Crystal & Space group & Method & Heat of formation [eV atom⁻¹] \\
\hline
TlHg2SbTe4 & C2 & r²SCAN+rVV10 & -0.18 \\